At the r²SCAN+rVV10 shifted to the HSE06 gap level, Fr<sub>2</sub>Sr<sub>2</sub>BiSb in P4mm, #99 shows a RI (long-wavelength limit) of 2.59, a high-frequency dielectric constant of 6.69, a refractive index at a wavelength of 589 nm of 3.40, a birefringence Δn at long wavelengths of 0.050, an optical birefringence at 589 nm of 0.383 and a photon energy at which the direct absorption coefficient reaches 1 μm⁻¹ of 1.77 eV.
At the r²SCAN+rVV10 shifted to the HSE06 gap level, C5H11NO2 in Pnma shows a RI (long-wavelength limit) of 1.59, a high-frequency dielectric constant of 2.52, a refractive index at a wavelength of 589 nm of 1.60, a birefringence Δn at long wavelengths of 0.085, an optical birefringence at 589 nm of 0.091 and an Abbe coefficient of 68.
At the r²SCAN+rVV10 shifted to the HSE06 gap level, Ba<sub>3</sub>In<sub>2</sub>As<sub>4</sub> in C2/m, #12 shows a RI (long-wavelength limit) of 3.30, a high-frequency dielectric constant of 10.9, a refractive index at a wavelength of 589 nm of 3.87, a birefringence Δn at long wavelengths of 0.262, an optical birefringence at 589 nm of 0.127 and a photon energy at which the direct absorption coefficient reaches 1 μm⁻¹ of 0.76 eV.
At the r²SCAN shifted to the HSE06 gap level, Rb3Ac(AsO4)2 in P-3m1 shows a RI (long-wavelength limit) of 1.66, a high-frequency dielectric constant of 2.75, a refractive index at a wavelength of 589 nm of 1.68, a birefringence Δn at long wavelengths of 0.022, an optical birefringence at 589 nm of 0.023 and an Abbe coefficient of 54.
According to r²SCAN+rVV10 shifted to the HSE06 gap, TlTaOBr<sub>2</sub>Cl<sub>2</sub> in C2, #5 has a RI (long-wavelength limit) of 2.20, a high-frequency dielectric constant of 4.85, a refractive index at a wavelength of 589 nm of 2.33, a birefringence Δn at long wavelengths of 0.146, an optical birefringence at 589 nm of 0.208 and an Abbe coefficient of 11.
At the r²SCAN+rVV10 shifted to the HSE06 gap level, C<sub>4</sub>H<sub>11</sub>N<sub>9</sub>O<sub>8</sub> in P-1, #2 shows a RI (long-wavelength limit) of 1.74, a high-frequency dielectric constant of 3.03, a refractive index at a wavelength of 589 nm of 1.80, a birefringence Δn at long wavelengths of 0.508, an optical birefringence at 589 nm of 0.598 and an Abbe coefficient of 15.
According to r²SCAN+rVV10 shifted to the HSE06 gap, C<sub>6</sub>H<sub>8</sub>Cl<sub>2</sub>N<sub>2</sub>O<sub>2</sub>Zn in Pc, #7 has a RI (long-wavelength limit) of 1.66, a high-frequency dielectric constant of 2.74, a refractive index at a wavelength of 589 nm of 1.68, a birefringence Δn at long wavelengths of 0.157, an optical birefringence at 589 nm of 0.168 and an Abbe coefficient of 42.
According to r²SCAN+U shifted to the HSE06 gap, Mn<sub>3</sub>V<sub>2</sub>Si<sub>3</sub>O<sub>12</sub> in P-1, #2 has a RI (long-wavelength limit) of 1.85, a high-frequency dielectric constant of 3.43, a refractive index at a wavelength of 589 nm of 1.88, an Abbe coefficient of 34, a photon energy at which the direct absorption coefficient reaches 1 μm⁻¹ of 3.18 eV and a calculated onset–gap separation (E<sub>onset</sub> − E<sub>gap</sub>) of 0.19 eV.
At the r²SCAN shifted to the HSE06 gap level, PmCu3S3 in R-3 shows a RI (long-wavelength limit) of 2.89, a high-frequency dielectric constant of 8.35, a refractive index at a wavelength of 589 nm of 3.32, a birefringence Δn at long wavelengths of 0.185, an optical birefringence at 589 nm of 0.365 and a photon energy at which the direct absorption coefficient reaches 1 μm⁻¹ of 2.46 eV.
According to r²SCAN shifted to the HSE06 gap, Nb2NiRuSn2 in I-42d has a RI (long-wavelength limit) of 4.80, a high-frequency dielectric constant of 23.0, a refractive index at a wavelength of 589 nm of 5.37, a birefringence Δn at long wavelengths of 0.006, an optical birefringence at 589 nm of 0.191 and a photon energy at which the direct absorption coefficient reaches 1 μm⁻¹ of 1.10 eV.
According to r²SCAN+rVV10 shifted to the HSE06 gap, HgZn<sub>2</sub>Te<sub>3</sub> in Cc, #9 has a RI (long-wavelength limit) of 2.94, a high-frequency dielectric constant of 8.64, a refractive index at a wavelength of 589 nm of 3.36, a birefringence Δn at long wavelengths of 0.035, an optical birefringence at 589 nm of 0.068 and a photon energy at which the direct absorption coefficient reaches 1 μm⁻¹ of 1.49 eV.
According to r²SCAN+U shifted to the HSE06 gap, PbFe<sub>2</sub>(P<sub>2</sub>O<sub>7</sub>)<sub>2</sub> in P-1, #2 has a RI (long-wavelength limit) of 1.81, a high-frequency dielectric constant of 3.28, a refractive index at a wavelength of 589 nm of 1.85, a birefringence Δn at long wavelengths of 0.046, an optical birefringence at 589 nm of 0.056 and an Abbe coefficient of 24.
According to r²SCAN shifted to the HSE06 gap+SOC, Zr<sub>3</sub>Ni<sub>3</sub>Bi<sub>4</sub> in I-43d, #220 has a RI (long-wavelength limit) of 5.77, a high-frequency dielectric constant of 33.3, a refractive index at a wavelength of 589 nm of 4.65, a photon energy at which the direct absorption coefficient reaches 1 μm⁻¹ of 0.74 eV, a calculated onset–gap separation (E<sub>onset</sub> − E<sub>gap</sub>) of 0.25 eV and a photon energy at which the direct absorption coefficient reaches 10 μm⁻¹ of 0.99 eV.
According to r²SCAN shifted to the HSE06 gap, Y<sub>2</sub>BiIrO<sub>8</sub> in Cmmm, #65 has a RI (long-wavelength limit) of 2.45, a high-frequency dielectric constant of 6.01, a refractive index at a wavelength of 589 nm of 2.82, a birefringence Δn at long wavelengths of 0.611, an optical birefringence at 589 nm of 0.860 and a photon energy at which the direct absorption coefficient reaches 1 μm⁻¹ of 2.30 eV.
According to r²SCAN+rVV10 shifted to the HSE06 gap, Cs2B12Cl12 in Fm-3 has a RI (long-wavelength limit) of 1.69, a high-frequency dielectric constant of 2.85, a refractive index at a wavelength of 589 nm of 1.71, an Abbe coefficient of 42, a photon energy at which the direct absorption coefficient reaches 1 μm⁻¹ of 5.16 eV and a calculated onset–gap separation (E<sub>onset</sub> − E<sub>gap</sub>) of 0.39 eV.
According to r²SCAN+rVV10 shifted to the HSE06 gap, C<sub>26</sub>H<sub>38</sub>N<sub>6</sub>Ni in C2/m, #12 has a RI (long-wavelength limit) of 1.64, a high-frequency dielectric constant of 2.70, a refractive index at a wavelength of 589 nm of 1.67, a birefringence Δn at long wavelengths of 0.063, an optical birefringence at 589 nm of 0.069 and an Abbe coefficient of 40.